Computed values

ordered Hf0.25Zr0.25Ti0.5O2 (Pm), neutral missing O atom (v_{O}) (site 3 of 8), 24-atom supercell, referenced to the pure elements | DFT (PBEsol) | defect formation energy 5.99 eV
Heusler LiAg2Sn (Fm-3m), neutral Li-on-Ag antisite defect (Li_{Ag}), 32-atom supercell, referenced to the pure elements | DFT (PBEsol) (remark: doubtful) | defect formation energy -0.55 eV
Na2MgSiO4 (Pc), neutral Mg self-interstitial (Mg_{i}), 32-atom supercell, referenced to the pure elements | SCAN (remark: doubtful: it includes the strain energy of another functional's geometry) | defect formation energy 3.61 eV
TaNbO5 (Pm), neutral missing O atom (v_{O}) (site 1 of 5), 28-atom supercell, referenced to the pure elements | MACE-MPA-0 (machine-learned potential) (remark: doubtful) | defect formation energy 4.22 eV
MoCr3B4 (Amm2), neutral missing Cr atom (v_{Cr}) (site 1 of 2), 24-atom supercell, referenced to the pure elements | SevenNet-l3i5 (machine-learned potential) | defect formation energy 2.07 eV
Mg3FeB8 (Cmmm), neutral missing Mg atom (v_{Mg}) (site 2 of 2), 24-atom supercell, referenced to the pure elements | DFT (PBE) | defect formation energy 2.05 eV
SnSSe (P3m1), neutral S vacancy (site 2 of 4), 36-atom cell, from the pure elements | PBE+D3(BJ) | defect formation energy 1.41 eV
ZrO2 (P42/nmc), neutral O vacancy, 24-atom cell, O-rich | MACE-MPA-0+D3(BJ) (machine-learned potential) | defect formation energy 5.88 eV
zinc-blende ZnS (F-43m), neutral O interstitial, 32-atom cell, S-rich | PBEsol+D3(BJ) (remark: doubtful: it includes the strain energy of another functional's geometry) | defect formation energy 0.33 eV
TiSn3S6Se2 (Cm), neutral S-on-Se antisite defect (S_{Se}) (next to 3 Sn), 24-atom supercell, referenced to the pure elements | DFT (PBE) | defect formation energy -0.02 eV
Pd3Ga7 (Im-3m), neutral Ga-on-Pd antisite, 40-atom cell, Ga-rich | DFT (LDA) (remark: doubtful: it includes the strain energy of another functional's geometry) | defect formation energy 0.01 eV
HgZnSSe (R3m), neutral Se vacancy, 28-atom cell, from the pure elements | SevenNet-0 (machine-learned potential) | defect formation energy 2.04 eV
InGaAl4N6 (Cm), neutral H interstitial, 36-atom cell, from the pure elements | PET-OMat-S+D3(BJ) (machine-learned potential) | defect formation energy 1.16 eV
Ag12Sn3Sb (Pmm2), neutral Ag vacancy (site 5 of 8), 32-atom cell, from the pure elements | DFT (r2SCAN) | defect formation energy 0.33 eV
AuCd (R-3m), neutral Au vacancy, 32-atom cell, Au-rich | WC (remark: doubtful: it includes the strain energy of another functional's geometry) | defect formation energy 1.01 eV
ordered InAl0.5Ga0.5S3 (R3), neutral Li in an interstitial position (Li_{i}), 30-atom supercell, referenced to the pure elements | PET-OMat-S (machine-learned potential) | defect formation energy -1.42 eV